Calculated properties

[ωB97M-V//PBE0-D3(BJ)] gas-phase reaction GaI3 + H2S → GaI2(SH) + HI (remark: not checked against measurements; the barrier from the reactants' complex may be much higher): enthalpy of activation at 298 K (one step, relative to separated reactants) = 38.6 kJ/mol, Gibbs free energy of activation at 298 K and 1 bar (one step, relative to separated reactants) = 81 kJ/mol, Gibbs free energy of activation at 500 K and 1 bar (one step, relative to separated reactants) = 111 kJ/mol, Gibbs free energy of activation at 700 K and 1 bar (one step, relative to separated reactants) = 141 kJ/mol
[CCSD(T)//PBE0-D3(BJ)] the gas-phase reaction RuF3 + NH3 → RuF2(NH2) + HF (remark: not checked against measurements; the saddle lies below the separated products; the reactants first form a complex; the products need a change of spin; the barrier from the reactants' complex may be much higher): enthalpy of activation at 298 K (one step, relative to separated reactants) = -51.5 kJ/mol
[ωB97M-V//PBE0-D3(BJ)] gas-phase reaction Zr(OtBu)4 → Zr(OH)(OtBu)3 + Me2C=CH2 (remark: not checked against measurements): single-step barrier height in enthalpy at 298 K = 251.7 kJ/mol, single-step barrier height in Gibbs free energy at 298 K and 1 bar = 256 kJ/mol, single-step barrier height in Gibbs free energy at 500 K and 1 bar = 259 kJ/mol, single-step barrier height in Gibbs free energy at 700 K and 1 bar = 261 kJ/mol
[CCSD(T)//ωB97X-D3(BJ)] the gas-phase protolysis MoO2Br2 + HCl → MoO2BrCl + HBr (remark: the same calculation in ωB97M-V missed its lab check on activation energies; its basis overbinds saddles with such heavy atoms, so the barrier is probably too low): singlet TS enthalpy relative to isolated reactants (T = 298 K) = 53.3 kJ/mol
[PW6B95-D3(BJ)//ωB97X-D3(BJ)] reaction of SiH2Cl2 with H2O2 to form SiHCl2OOH and H2 in the gas phase (remark: the same calculation in ωB97M-V missed its lab check on activation energies): singlet TS enthalpy relative to isolated reactants (T = 298 K) = 126.2 kJ/mol
[r2SCAN-D4//ωB97X-D3(BJ)] bimolecular oxidative-addition reaction between Pt(CH2CHCH2)2(g) and H2(g) producing PtH2(CH2CHCH2)2(g) (remark: the same calculation in ωB97M-V missed its lab check on activation energies): singlet TS enthalpy relative to isolated reactants (T = 298 K) = 65.2 kJ/mol
[rev-vdW-DF2//PBE0-D3(BJ)] gas-phase reaction AlH(CH3)Br → Al(CH3) + HBr (remark: the same calculation in ωB97M-V missed its lab check on main-group barriers; the saddle lies below the separated products): activation enthalpy of an individual reaction step at 298 K = 231.6 kJ/mol
[rev-vdW-DF2//PBE0-D3(BJ)] the gas-phase reaction Al(N(CH3)2)2(EtCp) → AlH(N(CH3)2)(EtCp) + CH3NCH2 (remark: the same calculation in ωB97M-V missed its lab check on main-group barriers): activation enthalpy of an individual reaction step at 298 K = 147.9 kJ/mol